Calculated properties

Al-doped stepped Mo(321) (one dopant atom on the Mo site 0.7 Å below the surface) / rev-vdW-DF2 (remark: this method missed its lab check on pure metals) / substitution energy (Al taken from solid Al, Mo returned to solid Mo) -1.28 eV / segregation energy (from the like site 4.0 Å deep, negative if this site is favored) -0.80 eV
substitutional Mo at the Ir site 3.5 Å below the Si-terminated IrSi(011) surface, indexed with b < a < c / rev-vdW-DF2 (remark: this method missed its lab check on pure metals) / substitution energy (Mo taken from solid Mo, Ir returned to solid Ir) 1.28 eV
one S atom in Ir(111) (substitutional site, top surface layer), optimized geometry has S off its nominal site / BEEF-vdW on rescaled rev-vdW-DF2 geometries (remark: the same calculation in rev-vdW-DF2 missed its lab check on pure metals) / substitution energy (S taken from gaseous H2S minus H2, Ir returned to solid Ir) -0.19 eV / segregation energy (from the like site 4.4 Å deep, negative if this site is favored) -2.68 eV
H in place of one Si atom 2.5 Å below the Ni/Si-terminated NiSi(111) surface, axes b < a < c, H sits at the side of the vacancy, whose formation is included / RPBE on rescaled rev-vdW-DF2 geometries (remark: the same calculation in rev-vdW-DF2 missed its lab check on pure metals) / substitution energy (H taken from gaseous ½ H2, Si returned to solid Si) 1.81 eV / segregation energy (from the like site 4.9 Å deep, negative if this site is favored) 0.20 eV
substitutional Ir at the Ru site 4.3 Å below the Al-terminated RuAl(100) surface / RPBE on rescaled rev-vdW-DF2 geometries (remark: the same calculation in rev-vdW-DF2 missed its lab check on pure metals; run without spin, though it may be magnetic) / substitution energy (Ir taken from solid Ir, Ru returned to solid Ru) -0.84 eV
Cl substituting for one Si atom at a depth of 1.9 Å in Co/Si-terminated CoSi2(110) / RPBE on rescaled rev-vdW-DF2 geometries (remark: the same calculation in rev-vdW-DF2 missed its lab check on pure metals) / substitution energy (Cl taken from gaseous HCl minus ½ H2, Si returned to solid Si) 4.00 eV / segregation energy (from the like site 3.8 Å deep, negative if this site is favored) 0.35 eV
Zn in place of one Co atom 0.9 Å below the Co/Si-terminated CoSi(100) surface, Zn relaxes off the site / rev-vdW-DF2 (remark: this method missed its lab check on pure metals; the clean slab may be magnetic) / substitution energy (Zn taken from solid Zn, Co returned to ferromagnetic solid Co) 0.91 eV
Ru in place of one Si atom in the top plane of the Si-terminated hexagonal MoSi2(10-11) surface / rev-vdW-DF2 (remark: this method missed its lab check on pure metals; metastable, as a structure with a displaced host atom lies lower) / substitution energy (Ru taken from solid Ru, Si returned to solid Si) 1.79 eV / segregation energy (from the like site 4.5 Å deep, negative if this site is favored) -0.31 eV
H_Ti in TiSi2(111) (C54 phase, Si-terminated, site depth 4.7 Å), axes a < b < c, H sits at the side of the vacancy, whose formation is included / RPBE on rescaled rev-vdW-DF2 geometries (remark: the same calculation in rev-vdW-DF2 missed its lab check on pure metals; the clean surface is partly reconstructed) / substitution energy (H taken from gaseous ½ H2, Ti returned to solid Ti) 3.91 eV
Al substituting for one Pd atom at a depth of 1.9 Å in Pd(100) / BEEF-vdW on rescaled rev-vdW-DF2 geometries (remark: the same calculation in rev-vdW-DF2 missed its lab check on pure metals) / substitution energy (Al taken from solid Al, Pd returned to solid Pd) -2.82 eV / segregation energy (from the like site 3.9 Å deep, negative if this site is favored) -0.09 eV
substitutional Ti atom in the topmost atomic layer of the stepped Ru(10-15) surface / BEEF-vdW on rescaled rev-vdW-DF2 geometries (remark: the same calculation in rev-vdW-DF2 missed its lab check on pure metals) / substitution energy (Ti taken from solid Ti, Ru returned to solid Ru) -1.50 eV / segregation energy (from the like site 3.9 Å deep, negative if this site is favored) -0.29 eV
Sn in place of one Rh atom 1.2 Å below the Rh(110) surface / r²SCAN+rVV10 on rescaled rev-vdW-DF2 geometries (remark: the same calculation in rev-vdW-DF2 missed its lab check on pure metals) / substitution energy (Sn taken from solid α-Sn, Rh returned to solid Rh) -1.37 eV
Hf in place of one W atom in the top plane of the W(110) surface / RPBE on rescaled rev-vdW-DF2 geometries (remark: the same calculation in rev-vdW-DF2 missed its lab check on pure metals) / substitution energy (Hf taken from solid Hf, W returned to solid W) -1.04 eV / segregation energy (from the like site 4.4 Å deep, negative if this site is favored) -0.82 eV
B_Si in NbSi2(10-12) (Si termination, depth 1.9 Å) / BEEF-vdW on rescaled rev-vdW-DF2 geometries (remark: the same calculation in rev-vdW-DF2 missed its lab check on pure metals) / substitution energy (B taken from gaseous BH3 minus 3/2 H2, Si returned to solid Si) 0.51 eV / segregation energy (from the like site 4.1 Å deep, negative if this site is favored) -0.28 eV
Mo substituting for one Cu atom at a depth of 1.8 Å in Cu(100) / rev-vdW-DF2 (remark: this method missed its lab check on pure metals) / substitution energy (Mo taken from solid Mo, Cu returned to solid Cu) 1.73 eV / segregation energy (from the like site 5.4 Å deep, negative if this site is favored) 0.03 eV
hydrogen incorporated at one Al lattice site 4.7 Å beneath the Al-terminated (001) surface of CuAl2 (θ), H sits at the side of the vacancy, whose formation is included / rev-vdW-DF2 (remark: this method missed its lab check on pure metals) / substitution energy (H taken from gaseous ½ H2, Al returned to solid Al) 1.33 eV
N_Al in NiAl(100) (Al termination, depth 5.7 Å), optimized geometry has N off its nominal site / BEEF-vdW on rescaled rev-vdW-DF2 geometries (remark: the same calculation in rev-vdW-DF2 missed its lab check on pure metals; the clean slab may be magnetic; run without spin, though it may be magnetic) / substitution energy (N taken from gaseous NH3 minus 3/2 H2, Al returned to solid Al) 4.45 eV
Zn in place of one Rh atom 0.8 Å below the Si-terminated MnP-type RhSi(011) surface, axes b < a < c / r²SCAN+rVV10 on rescaled rev-vdW-DF2 geometries (remark: the same calculation in rev-vdW-DF2 missed its lab check on pure metals) / substitution energy (Zn taken from solid Zn, Rh returned to solid Rh) 1.46 eV / segregation energy (from the like site 3.3 Å deep, negative if this site is favored) -0.47 eV
Cu_Ni in FM Ni(100) (site depth 3.4 Å) / BEEF-vdW on rescaled rev-vdW-DF2 geometries (remark: the same calculation in rev-vdW-DF2 missed its lab check on pure metals) / substitution energy (Cu taken from solid Cu, Ni returned to ferromagnetic solid Ni) 0.17 eV / segregation energy (from the like site 5.2 Å deep, negative if this site is favored) 0.03 eV
Sn_Si in NiSi2(111) (Si termination, depth 1.4 Å) / RPBE on rescaled rev-vdW-DF2 geometries (remark: the same calculation in rev-vdW-DF2 missed its lab check on pure metals; metastable, as the impurity lies lower away from the site) / substitution energy (Sn taken from solid α-Sn, Si returned to solid Si) 1.46 eV / segregation energy (from the like site 4.6 Å deep, negative if this site is favored) 0.19 eV
Sn_Al in Al3Ti(110) (Al-terminated, top-plane site) / rev-vdW-DF2 (remark: this method missed its lab check on pure metals) / substitution energy (Sn taken from solid α-Sn, Al returned to solid Al) -0.40 eV / segregation energy (from the like site 5.4 Å deep, negative if this site is favored) -0.77 eV
W in place of one Si atom 0.4 Å below the Si-terminated TaSi2(10-12) surface / BEEF-vdW on rescaled rev-vdW-DF2 geometries (remark: the same calculation in rev-vdW-DF2 missed its lab check on pure metals) / substitution energy (W taken from solid W, Si returned to solid Si) 2.74 eV / segregation energy (from the like site 4.2 Å deep, negative if this site is favored) 0.39 eV